ωB97M-V//ωB97X-D3(BJ) run on gaseous VEt4, name: tetraethylvanadium finished: V(3d) character of the attached electron's orbital at the anion's equilibrium geometry = 95 %, rms radius of the added electron's orbital at the anion equilibrium geometry = 1.1 Å